Calculations on wurtzite SiGe (at 1.5 GPa) with LDA yield a cell volume per atom of 20.6 Å³ per atom.
With mBEEF, we obtain for LuAgO2 [P63/mmc] a cell volume per atom of 15.8 Å³ per atom.